According to r2SCAN+U, scaled to measurement, MgO5Zr2 in Cmcm, orthorhombic has a r²SCAN+U emission energy E_em of Mn²⁺ of 1.89 eV.
According to hybrid DFT (HSE06), Ga3O7P in R3m, rhombohedral has a calculated bandgap energy of 5.39 eV.
At the DFT (r2SCAN) level, Ir19P12Y5 in P-62m, hexagonal shows a shear modulus of 75 GPa and an elastic modulus of 203 GPa.
According to hybrid DFT (HSE06), InN4PZn2 in I-4, tetragonal has a net magnetization of 0.00 μB/atom.
According to DFT (r2SCAN), CdCu2S3SeTi in Cm, monoclinic has a bulk modulus B_0 of 75 GPa.
At the DFT (r2SCAN) level, the (110) surface of bcc Ta (remark: on (110)) shows an activation barrier E_a for dissociative adsorption of CH4(g) calculated with the r2SCAN functional of 0.639 eV, a DFT-r2SCAN energy of side-by-side CH4 dissociation products of -1.43 eV and an E_TS(CH4 dissociation, r²SCAN) of 0.64 eV.
As measured, BaGa2GeS6 (trigonal, R3) has a band gap of 3.26 eV. According to hybrid DFT (HSE06), BaGa2GeS6 in P1, triclinic has a calculated direct gap E_g^dir of 3.86 eV and a calculated E_g (with SOC) of 3.75 eV.
At the DFT (r2SCAN) level, HgMg4S5 in R3m, rhombohedral shows a hydrogenic donor binding energy of 69.1 meV, an a_B* of a hydrogen-like donor of 12.8 Å and a static dielectric constant for point-charge screening of 8.2.
At the r2SCAN+rVV10 level, hashemite (BaCrO4) shows a net magnetization of 0.00 μB/atom.
At the DFT (r2SCAN) level, a neutral N vacancy in LiMgBN2 in I-4m2 (remark: unsure) shows a vacancy-induced change in total magnetic moment of 0.00 μ_B.
According to DFT (r2SCAN), the (10-10) surface of AlBiMg14 in P-6m2, hexagonal has a surface energy of 0.62 J/m².
At the an estimate of Ce³⁺'s light (r2SCAN+U ΔSCF and a learned potential's force constants, scaled to measurement) level, KO7P2Y in Cmcm, orthorhombic shows an estimated E_em (Ce³⁺, 5d→4f) of 3.76 eV.
According to RPBE, the (010) surface of IrYZn2 in Cmcm, orthorhombic (remark: on (010), next to Y and Zn) has a dissociative adsorption barrier of gas-phase N2 (RPBE) of 1.43 eV, a dissociation barrier of adsorbed N2 (RPBE) of 1.64 eV, a RPBE energy of the N2 dissociation transition state relative to the gas-phase molecule and clean surface of 1.426 eV and a RPBE dissociative adsorption energy of N2 (adjacent fragments) of 0.64 eV.
According to DFT (r2SCAN), the (101) surface of CaLa4N4 in I4/m, tetragonal has a surface energy of 0.68 J/m².
At the DFT (r2SCAN) level, a neutral selenium vacancy in AsSe3Tl3 in R3m, rhombohedral shows a vacancy-induced change in total magnetic moment of 0.00 μ_B.
According to DFT (r2SCAN), an oxygen self-interstitial in pyrochlore Lu2O7Ru2 (remark: may include the filling of a band) has a binding energy (BE) of one additional O atom of -1.69 eV.
According to DFT (r2SCAN), Ge3SiTi2 in Pmma, orthorhombic has a calculated density of 6.05 g/cc, a decomposition energy (negative if stable) of 53 meV atom⁻¹, a cohesive energy E_c of 4.70 eV per atom and a N(E_F) of 0.25 per eV per atom.
At the hybrid DFT (HSE06) level, CuPN2 in I-42d shows a calculated bandgap energy of 3.25 eV.
According to DFT (r2SCAN), the (023) surface of AlNTi3 in Cmcm, orthorhombic has a surface energy of 2.25 J/m².
When OsSi2 (Cmce) is measured, the band gap is 1.4 eV (β-FeSi2 type, orthorhombic, 300 K, indirect). At the r2SCAN+rVV10 level, OsSi2 in Cmce shows a calculated bandgap energy of 1.13 eV.
According to DFT (r2SCAN), MgPd5Te in P4/mmm has an equilibrium crystal shape (ECS) elongation of 1, an ECS flatness of 1.174, a Wulff-averaged surface energy of 1.16 J/m², a formation energy of a 5 nm nanoparticle of -0.307 eV per atom and an ECS sphericity of 0.94.
According to DFT (r2SCAN), N4Na6W in P42/nmc, tetragonal has a formation energy per atom of -0.44 eV per atom.
At the DFT (r2SCAN) level, Al3C6Nb4 in P63/mmc, hexagonal shows a calculated density of 5.98 g/cc, a decomposition energy (negative if stable) of 58 meV atom⁻¹, a cohesive energy E_c of 6.75 eV per atom and a N(E_F) of 0.22 per eV per atom.
According to DFT (r2SCAN), Nb5Ta3 in P4/mmm, tetragonal has a net magnetization of 0.00 μB/atom.